Q: What does PBE0-D3(BJ)//ωB97X-D3(BJ) give for the gas-phase dissociative ionization e⁻ + SiPhCl2 → SiPhCl + Cl⁺ + 2 e⁻ (remark: not checked against measurements)?
A: The thermochemical threshold energy at 0 K is 16.38 eV.

Q: What does r2SCAN-D4//ωB97X-D3(BJ) give for the polar dissociation of an isolated HfF4(C2H4) molecule to HfF3(C2H4)⁺ and F⁻ by electron impact (remark: not checked against measurements)?
A: The thermochemical threshold energy at 0 K is 9.93 eV.

Q: What does B2GP-PLYP-D3(BJ)//ωB97X-D3(BJ) give for the gas-phase dissociative ionization e⁻ + Ru(MeCp)(dmpd) → Ru(MeCp)⁺ + dmpd + 2 e⁻ (dmpd: 2,4-dimethylpentadienyl) (remark: not checked against measurements; spin-contaminated)?
A: The thermochemical threshold energy at 0 K is 11.11 eV.

Q: What does r2SCAN-D4//ωB97X-D3(BJ) give for the gas-phase DEA reaction ZrF4(OH2) + e⁻ → ZrF3(OH2)⁻ + F (remark: not checked against measurements)?
A: The thermochemical threshold energy at 0 K is 6.11 eV.

Task: estimate the ωB97M-V//ωB97X-D3(BJ) result for the gas-phase dissociative electron attachment e⁻ + SnH3(SMe) → SnH3 + SMe⁻ (remark: not checked against measurements).
Answer: thermochemical threshold energy at 0 K 1.09 eV

Task: estimate the PBE0-D3(BJ)//ωB97X-D3(BJ) result for the gas-phase ion-pair formation e⁻ + c-C4H2F4 → C4HF4⁺ (SMILES FC1(F)[C]=CC1(F)F) (rearranged) + H⁻ + e⁻ (parent molecule: 3,3,4,4-tetrafluorocyclobutene) (remark: not checked against measurements).
Answer: thermochemical threshold energy at 0 K 11.86 eV

Task: estimate the B2GP-PLYP-D3(BJ)//ωB97X-D3(BJ) result for InBrI⁺ formation from gas-phase InBr2I (e⁻ + InBr2I → InBrI⁺ + Br + 2e⁻) (remark: not checked against measurements).
Answer: thermochemical threshold energy at 0 K 10.65 eV

Task: estimate the r2SCAN-D4//ωB97X-D3(BJ) result for dissociative electron attachment to gas-phase AlH(NiPr2) producing AlH⁻ and NiPr2 (remark: not checked against measurements).
Answer: thermochemical threshold energy at 0 K 2.12 eV